| Compound | System | Functional | Remark | Migration energy along [-111] [eV] | Migration barrier in the plane, perpendicular to [-111] [eV] | Lowest-direction migration energy relative to bulk [eV] | Migration barrier in the easiest direction minus the bulk's, plus the segregation energy [eV] |
|---|---|---|---|---|---|---|---|
| diffusion of the interstitial H along the coincidence interface of tetragonal WSi2(110) with Ta-terminated WC-type TaN(0001) | surface cell ratio 4:9, misorientation 0.2°, ε1 = 3.1% and ε2 = 2.3% in TaN | PBEsol | the same calculation in r2SCAN missed its lab check; an idealized interface | 0.66 | 0.66 | 0.28 | -1.06 |